DFT results

## V7Al in R-3m, Ga substituting for Al, 1 in 4
SevenNet-l3i5 (machine-learned potential) results
ΔE_sub: -0.1 eV

## Y₂AuAg₃ in No. 99
r²SCAN results
a-axis lattice constant: 3.725 Å
lattice parameter c: 9.134 Å

## LaZnSi in I41md, (110) surface, 6.0 Å film
r²SCAN+SOC results
remark: doubtful: it includes the strain energy of another functional's geometry
specific surface energy: 1.1 J m-2

## SbS₂ in No. 12, freestanding sheet, 1-layer
evGW0@PBEsol results
calculated bandgap: 2.7 eV

## CaMnGe2O7 in C2
PBEsol+DMFT results
long-time d-shell moment in the paramagnet (maximum over sites): 2.973 Bohr magnetons
highest instantaneous on-site magnetic moment of the d electrons: 3.164 Bohr magnetons

## La₄CuO₇ in No. 12, substitutional barium on the lanthanum site (8-fold site), 1 in every 12 substituted
r²SCAN results
ΔE_sub: 3.4 eV

## TiPd₄ in No. 87
EAM (force field) results
remark: without LO-TO splitting
highest optical phonon frequency at Γ: 245 1/cm

## Y₆MnAs₂ in No. 157, substitutional phosphorus on the arsenic site, 1 in every 6 substituted
r²SCAN results
D(E) averaged from about 0.4 eV below to about 0.4 eV above EF: 0.514 states/eV per atom
electron spin polarization in an energy window around EF: 2.45 %
total magnetization of the cell: 4.277 Bohr magnetons
highest spin moment of any atom: 3.854 Bohr magnetons

## orthorhombic BeSiN2 in Pna21, Ag substituting for Si, 1 in 8
r²SCAN results
remark: doubtful: the cell isn't fully relaxed
ΔE_sub: 10.1 eV

## Ta3C2 in R-3c
PBEsol results
remark: without LO-TO splitting
highest optical phonon frequency at Γ: 709 1/cm

## Nb₆MoCr in No. 139, (100) facet, 9.0 Å thick
r²SCAN results
remark: doubtful: the cells may be in different spin or electronic states, so their differences needn't come from the stated change
specific surface energy: 2.4 J m-2

## GaAl₃N₂As₂ in No. 6, neutral antisite aluminum on the gallium sublattice, 32-atom host supercell
OFR2 results
D(E) averaged from about 0.4 eV below to about 0.4 eV above EF: 0.041 states/eV per atom

## MgCdHgTe3 in Cm, (010) surface, 9.2 Å film
MACE-MPA-0 (machine-learned potential) results
specific surface energy: 0.2 J m-2

## Fe₂PtNi in No. 139
PBEsol results
remark: without LO-TO splitting
highest optical phonon frequency at Γ: 262 1/cm

## BaAu₂ in No. 141, (100) facet, 8.9 Å thick
HSE12 results
calculated bandgap: 0.0 eV

## Sc₃Ru₂Ir in No. 164, (10-10) facet, 3.9 Å thick
r²SCAN results
D(E) averaged from about 0.2 eV below to about 0.2 eV above EF: 0.675 states/eV per atom

## LaPdCd in No. 157
optPBE-vdW results
D(E) averaged from about 0.4 eV below to about 0.4 eV above EF: 0.726 states/eV per atom

## Ag₃Cu₇ in No. 123, (110) facet, 4.0 Å thick
r²SCAN+rVV10 results
vacuum work function: 4.5 eV

## W₅Mo₃ in No. 155
r²SCAN results
a-axis lattice constant: 7.134 Å
lattice parameter c: 8.734 Å
mass density: 15.62 g/cm^3
average nearest-neighbor distance: 2.596 Å
minimum nearest-neighbour distance: 2.522 Å

## CdHgSe₂ in No. 8, (010) facet, 8.7 Å thick
HISS results
electron affinity (EA): 4.3 eV

## CuGaSn₃O₈ in No. 8, neutral antisite copper on the tin sublattice (site 1 of 2), 26-atom host supercell
r²SCAN results
D(E) averaged from about 0.4 eV below to about 0.4 eV above EF: 0.399 states/eV per atom

## Li₂PbSnS₂Se₂ in No. 3
DD-RSH-CAM results
calculated bandgap: 2.6 eV

## PdF5 in C2/c
PBEsol+DMFT results
long-time d-shell moment in the paramagnet (maximum over sites): 0.561 Bohr magnetons
highest instantaneous on-site magnetic moment of the d electrons: 1.319 Bohr magnetons

## CaIn₂ in No. 194
PET-MAD-S 1.6 (machine-learned potential) results
E_form: -0.6 eV atom⁻¹